Calculated properties

Task: estimate the harmonic transition-state theory on optB88-vdW//rev-vdW-DF2 result for the reaction Mo(CH2CHCH2)Cp(CO)* → Mo(CH2CHCH2)(Cp)* + CO* on Mo(110) (remark: the same calculation in rev-vdW-DF2 missed its lab check on barriers).
Answer: decadic logarithm of the forward rate coefficient in s⁻¹ at 200 °C 4.7, decadic logarithm of the forward rate coefficient in s⁻¹ at 300 °C 6.1, decadic logarithm of the forward rate coefficient in s⁻¹ at 400 °C 7.1 and 300 °C reverse rate constant per site at unit coverages, log10(k/s⁻¹) 7.7

Q: What does r2SCAN+rVV10 give for N2H4 adsorbed on α-cristobalite SiO2(101) with 2.4 OSiMe3 and 2.4 OH per nm² (coverage 0.61 per nm², intact) (remark: one of several forms of this termination)?
A: The surface preparation energy (distortion to the adsorption geometry) is 0.23 eV, the E(adsorbate in adsorbed geometry) − E(relaxed free adsorbate) is 0.01 eV, the interaction energy between the distorted adsorbate and distorted surface is -1.14 eV, the dispersion component of the adsorption energy from the nonlocal correlation functional is -0.24 eV, the ΔZPVE upon adsorption is 0.08 eV and the maximum harmonic frequency of the adsorbate is 3532 cm⁻¹.

Task: estimate the rev-vdW-DF2 result for the reaction AlH(CH3)2* + TiBr4* → AlH(CH3)2Br* + TiBr3* on Al-terminated γ-TiAl(110) (remark: the barrier may be too low, as DFT didn't follow the whole path).
Answer: titanium-bromine distance in the activated complex (bond being broken) 4.68 Å, TS Al···Br distance (bond formation) 2.33 Å, abs(ν_imag) at the TS, rigid slab 72 cm⁻¹, total net Bader charge of the adsorbed species in the TS geometry -1.82 e and ZPE correction to the forward barrier 0.00 eV

Task: estimate the LDA result for a perovskite (SrHfO3)_8 cell with 1 O missing and Ga occupying 2 of the Hf positions (lowest arrangement found, stress-free, space group Amm2, pseudocubic axes a ≤ b ≤ c) (remark: the same calculation in r2SCAN+rVV10 missed its lab check; its symmetry isn't settled).
Answer: wavenumber of the soft transverse optical phonon polarised along a 69 cm⁻¹, ω_soft (E ∥ b) 69 cm⁻¹, frequency of the c-polarised soft phonon 129 cm⁻¹, Δε_soft/ε_ion along a 0.16, relative contribution of the soft mode to the lattice dielectric constant along b 0.16 and fraction of the c-axis ionic permittivity due to the soft mode 0.20

Q: What does r2SCAN-D4/SMD//B3LYP-D4 give for the aqueous Si(OH)F2-H + HF reaction (Si-H cleavage) (3 extra explicit H2O, [etchant] = 1 M, associative alternative to the lowest pathway found) (remark: this method missed its lab check)?
A: The Gibbs energy of activation at 25 °C taken as the largest increase from the reactants or any preceding minimum is 49.6 kJ mol⁻¹.

Q: What does PBEsol give for the band of the bend of CH bonded to two C and Hf (mixed with the bend of OH bonded to two Al; the 6th highest in wavenumber of 8 such; one mode per cell) at the reacting site after the step O-H* + Hf(MeCp)2Me(OMe) → O-Hf(MeCp)2(OMe)* + CH4 on hydroxylated α-Al2O3(0001) surface with 15.3 bridging OH groups per nm² (computational cell 1.4 nm² in area) (remark: not checked against measurements; the product may have lower forms; rough, from few k-points)?
A: The in-plane infrared intensity I_x + I_y per cell is 53 km/mol.

Q: What does r2SCAN give for Al substituting for Zr in an orthorhombic Hf0.5Zr0.5O2 capacitor with TiN(111) electrodes and 5.6 additional O atoms per nm² (in orthorhombic Hf0.5Zr0.5O2, 3.1 Å from the outermost electrode plane at interface 2, site coordinated by 6 O, areal density 6.3×10¹³ cm⁻²) (remark: one site in one model; not checked against measurements)?
A: The ΔE_f at the electrode E_F, fcc Al and hcp Zr as chemical-potential references is 0.69 eV.

Task: estimate the scalar-relativistic CCSD(T) result for a pair of neutral P and I atoms in vacuum (head-on approach along the lowest potential curve found, at the stated c.m. energy) (remark: not checked against measurements).
Answer: minimum approach distance at an energy of 1000 eV 0.575 Å

Q: What does RPBE//rev-vdW-DF2 give for the reaction Rh(cod)Cp(g) + 35/2 HCHO(g) → Rh(s) + 35/2 CO(g) + 13 CH4(g) (cod: 1,5-cyclooctadiene) (remark: this method missed its lab check, putting depositions too far uphill)?
A: The electronic contribution to the reaction energy is -9.72 eV, the Gibbs free energy change at 200 °C for gaseous reactants and products each at 1 bar is -18.44 eV, the Gibbs free energy change at 300 °C for gaseous reactants and products each at 1 bar is -20.16 eV and the Gibbs free energy change at 400 °C for gaseous reactants and products each at 1 bar is -21.85 eV.

Q: What does r2SCAN+rVV10 give for wurtzite GaN doped with 50% Sc on the cation sites ((0001) film, -2% biaxial strain, Ga24Sc24N48 SQS cell, homogeneous polarization switching via the h-BN-like structure)?
A: The P_s = ΔP/2 along the c axis is 114.6 μC/cm2, the average anion displacement relative to the cations is 1.200 Å and the average effective charge carried by an anion during switching is -2.98 e.

Q: What does B2GP-PLYP-D3(BJ)//ωB97X-D3(BJ) give for the gas-phase dissociative ionization e⁻ + SiMe3(CF3) → SiMe2(CF3) + CH3⁺ + 2 e⁻ (remark: not checked against measurements)?
A: The minimum energy thermochemically required for the reaction at 0 K is 13.70 eV.

Q: What does HISS + one-dimensional multiphonon theory with HSE06 coupling give for F on C's site next to a vacancy of Si in 4H-SiC (P63mc) (on the hexagonal site of Si and the quasi-cubic site of C, net spin 1 μB at charge +2 and 2 μB at charge +1) (remark: may be a broken-symmetry spin state; such values missed their lab check badly, and real capture can be far faster)?
A: The direct multiphonon hole capture cross-section at 300 K, charge state +1 is 9.9e-22 cm².